Simulation summary

## cubic Ca₂CdTeO₆ (Fm-3m)
r2SCAN meta-GGA results
formation energy from the elements: -2.02 eV/atom

## trigonal MnHgSeTe (P3m1)
DFT-LDA results
remark: not the ground state
calculated band-gap energy: 0.00 eV

## orthorhombic VWRhNi (Pmmm)
DFT (PBEsol) results
average volume per atom: 13.0 Å^3/atom

## tetragonal BePd₂ (I4/mmm)
r2SCAN meta-GGA results
formation energy from the elements: -0.50 eV/atom

## Mg2LiCuV2O8 (Amm2)
r²SCAN+D3(BJ)-ATM results
average electron effective mass: 3.77 mₑ

## orthorhombic K₃BiSe₄ (Cmmm)
DFT (PBEsol) results
density: 4.385 g/cc
mean nearest-neighbour distance: 3.040 Å
unit-cell parameter a: 10.52 Å
b-axis lattice constant: 12.68 Å
unit-cell parameter c: 3.647 Å
average K-site bond length (first coordination sphere): 3.323 Å

## tetragonal B₂CTe (I-42d)
r2SCAN meta-GGA results
c13: 98.49 GPa
c33: 328.1 GPa
c44: 171.1 GPa
ν (Hill average): 0.160
longitudinal wave velocity of the polycrystalline aggregate: 7.981 km/s
polycrystalline shear wave velocity: 5.080 km/s

## rhombohedral ScInAl₂N₄ (R3m), +0.5% (0001) biaxial strain
GAM results
E(ε) − E(0): 0.565 meV per atom
average in-plane stress (σxx + σyy)/2 (tensile > 0): 2.274 GPa

## monoclinic In₂AlGaTe₄ (Cm)
HSE06 hybrid DFT results
average volume per atom: 32.4 Å^3/atom

## tetragonal AlP (P4₂/mnm), (100) in-plane biaxial strain of +1.5%, no out-of-plane cell relaxation
r2SCAN meta-GGA results
calculated band-gap energy: 2.10 eV
observed: unstrained AlP (cubic, F-43m): band gap = 2.42 eV

## monoclinic HfZr₃O₈ (P2/m)
DFT (PBEsol) results
static k value: 34.2

## HfS2 (Pbcn)
rSCAN results
formation energy from the elements: -1.73 eV/atom

## orthorhombic ZrNiGeSi (Pmn2₁)
DFT (PBEsol) results
lowest Γ-point phonon frequency excluding acoustic modes (imaginary reported as negative): 65.11 cm^-1
λep: 0.286
electron mean free path at 300 K: 6.579 nm

## orthorhombic Ba₂Cl₅ (Ibam)
DFT (PBEsol) results
formation energy from the elements: -2.23 eV/atom

## Ga2AlNP2 (P3m1), +2% biaxial strain in the (0001) plane
PET-OMAD-S+D3(BJ) (machine-learned potential) results
E(ε) − E(0): 7.791 meV per atom
average in-plane stress (σxx + σyy)/2 (tensile > 0): 3.708 GPa

## cubic AgBC₄N₄ (P-43m), uniaxial [001] strain of -3%, laterally clamped
DFT-LDA results
average ε∞: 2.603
directionally averaged long-wavelength refractive index: 1.613
birefringence n∥ − n⊥ relative to the optic axis: -0.015